First-principles data

## amorphous In-Ga-O with In:Ga = 3:1, O atom (bonded to 3 Ga at 1.89 to 2.04 Å), quenched sample no. 1, free of defects
r2SCAN with semicore states results
remark: such values missed their lab check; a learned potential made the glass
quadrupole coupling C_Q of ¹⁷O: 3.26 MHz